DFT results

crystal; space group; case; theory; calculated VBM–CBM gap [eV]
SrPdP (100); I41md, #109; film 10.5 angstroms in thickness; HSE06; 0.00
ZrRh5Al4; -; thin (101)-oriented layer, ca. 9 Å thick, in the ordered crystal's own setting, outermost Al sites occupied by Mg; HSE06; 0.00
Cs2AgVS4 (010); Fddd, #70; film 7.0 angstroms in thickness; r2SCAN; 1.60
Pd2Au2Bi; -; (100) film, about 14 Å thick (on the ordered crystal's own axes), with Pt for the outermost Au; PBEsol; 0.00
MgNi4As2 (001); P42/mnm, #136; film 5.5 angstroms in thickness; r2SCAN+rVV10; 0.00
Ni2Cu; C2/c, #15; -; HSEsol; 0.00
MoSTe; Pmmn, #59; ultrathin sheet, number of layers: 1; rVV10; 1.11
Mg2NiCu; Fm-3m, #225; -; HSE12s; 0.00
Cr2Se2ClI; Pmm2; sheet, 1 layer; HSE06; 1.02
CoAg7; Fmmm, #69; -; HSE06; 0.00
CdZnO2; Pna21; (100) surface, 5.9 Å film; HSE06; 2.15
InAlPSb (11-20); P3m1, #156; film 8.5 angstroms in thickness; HISS; 1.89
Pb4SnSe2Te3 (010); C2/m, #12; film 4.4 angstroms in thickness; HSE06; 1.78
RbCdIrCl6 (11-20); P312, #149; film 13.0 angstroms in thickness; LDA; 0.82
La3NPBi (110); P21/m, #11; film 7.7 angstroms in thickness; HSE06; 0.92
Mn3Fe4 (100); C2/m, #12; film 8.0 angstroms in thickness; HSE06; 0.00
InAlCl6; C2; -; rVV10; 3.29
Cs3RbK2Sb2 (11-20); P3m1, #156; film 6.1 angstroms in thickness; HSE06; 0.47
Sc8C2N3; C2/m; (110) surface, 16.6 Å film; HSE06; 0.00
Au3Ag8; C2/m, #12; -; HSE06; 0.00
MgZn3S3Se (11-20); P3m1, #156; film 7.8 angstroms in thickness; LDA; 2.37
Co4PtNi4 (110); I4/mmm, #139; film 15.9 angstroms in thickness; r2SCAN; 0.00
PdIr2Si2; C2/m, #12; -; r2SCAN; 0.00
MoGaO4; I41md; (110) surface, 6.9 Å film; PBEsol; 0.00